Ga4SeS3 (P3m1), under -2.4% of biaxial strain in the (0001) plane by HSE06@PBE → calculated max. energy gap near E<sub>F</sub> 2.336 eV, calculated energy separation between the highest filled and lowest empty states 2.336 eV